DFT results

Calculations on Al3B3Sb4As2 in P3m1 (-2.4% biaxial strain in the (0001) plane, other dimensions held) with MN15-L yield a calculated bandgap of 0.00 eV.
Calculations on ZrNb2WC4 in C2/m with SevenNet-l3i5 (machine-learned potential) yield a K0 of 265 GPa.
Calculations on tetragonal VNO₅ in P4/nmm, No. 129 with HSE06+D3 yield a calculated lowest direct bandgap of 3.176 eV and a median energy of optical transitions of 7.887 eV.
With PBEsol, we obtain for orthorhombic Cr₂ZrTi₂CO₄ in Imm2, No. 44 (remark: doubtful) a volume of 9.8 A^3/atom.